Computed values

With r2SCAN on HSE06 geometries, we obtain for a nitrogen–boron divacancy in c-boron nitride (charge +1, spin 1/2, about Cs symmetry, nucleus: B with 4 N at 1.52 to 1.59 Å, 1.52 Å from the atom with the most spin) a nuclear quadrupole coupling constant of ¹¹B of 0.46 MHz and a Voronoi atomic spin population ρ of -0.009 electrons.